DFT results

Within DFT (PBEsol), monoclinic Ag6Si2O7 (silver pyrosilicate) (P2/c, monoclinic) (+3% uniaxial strain along [010]) is found to have a median optical transition energy of 4.585 eV, a strain energy per atom of 2.122 meV per atom and a uniaxial stress σ (positive in tension) of 1.904 GPa.
Within DFT (PBEsol), tetragonal ordered Hf0.5Ti0.5GeO4 (I-4, tetragonal) (+1.6% biaxial strain in the (001) plane, other dimensions held) is found to have a median optical transition energy of 6.801 eV, a strain energy per atom of 8.737 meV per atom and an average in-plane normal stress (+ tensile, − compressive) of 9.186 GPa.
Within DFT (PBEsol), trigonal ordered CdPbSe1.5Te0.5 (P3m1, trigonal) (on the lattice of Cd2Hg2Se3Te) is found to have a median optical transition energy of 3.865 eV.
cinnabar-type mercuric telluride (-2.4% uniaxial strain along [0001]) was studied in r2SCAN meta-GGA, where its median optical transition energy equals 2.965 eV, its strain energy per atom equals 1.803 meV per atom and its uniaxial stress σ (positive in tension) equals -0.715 GPa.
Cs5AuO2Te (P4/mmm) (-1.5% uniaxial strain along [001]) was studied in DFT (PBEsol), where its median optical transition energy equals 5.455 eV, its strain energy per atom equals 1.189 meV per atom and its uniaxial stress σ (positive in tension) equals -0.664 GPa.
monoclinic O2SSeTe2 (Pm, monoclinic) was studied in HSE06+BSE, where its median optical transition energy equals 4.157 eV.
Within MS2, tetragonal OSr2Te (P4/nmm, tetragonal) (at 4 GPa) is found to have a median optical transition energy of 6.040 eV.
trigonal SrBPO5 (strontium borophosphate) (P3221, trigonal) (on the lattice of BaBPO5) was studied in r2SCAN meta-GGA, where its median optical transition energy equals 13.46 eV.
triclinic ordered Li2Sn0.5Si0.5S3 (P1, triclinic) (+3% uniaxial strain along [100]) was studied in DFT (PBEsol), where its median optical transition energy equals 6.184 eV, its strain energy per atom equals 2.374 meV per atom and its uniaxial stress σ (positive in tension) equals 1.329 GPa.
Within SOGGA, orthorhombic ordered Mg0.5Cd0.5Te (Amm2, orthorhombic) (+3% uniaxial strain along [010]) is found to have a median optical transition energy of 4.396 eV, a strain energy per atom of 1.995 meV per atom and a uniaxial stress σ (positive in tension) of 0.680 GPa.
hexagonal As4KN3O6 (P6/mmm, hexagonal) was studied in SOGGA, where its median optical transition energy equals 6.969 eV.
Within DFT (PBEsol), triclinic AuLu2O6Sc (P-1, triclinic) (on the lattice of Lu2ScCuO6) is found to have a median optical transition energy of 7.397 eV.
cubic Cs2F6LiRh (Fm-3m, cubic) was studied in r2SCAN meta-GGA, where its median optical transition energy equals 12.85 eV.
Within r2SCAN meta-GGA, tetragonal AgCrLiO4 (I-4, tetragonal) (+1.2% uniaxial strain along [001]) is found to have a median optical transition energy of 4.473 eV, a strain energy per atom of 0.160 meV per atom and a uniaxial stress σ (positive in tension) of 0.304 GPa.
Within PBE0, orthorhombic Cu2SiTe4Zn (Aem2, orthorhombic) is found to have a median optical transition energy of 5.203 eV.
Within LAK, monoclinic ordered WAl0.5In0.5O4 (Cm, monoclinic) is found to have a median optical transition energy of 6.225 eV.